DFT results

## oxygen interstitial (O_i) in a-InGaZnO4 quenched at a rate of 3 K/ps, at a site where it rests at charge 0 as a peroxide ion, with O bonded to Zn at 1.97 Å, Ga at 2.11 Å, In at 2.29 Å, and O bonded to Zn at 2.08 Å, Zn at 2.14 Å
HSE06 (relaxed in HSE06) results
remark: a learned potential made the glass; not checked against measurements, and a related check on crystals missed; the RPA puts such levels lower in energy; one site in one model; includes a lasting rearrangement of the glass
transition level below conduction band (0/-2): 1.06 eV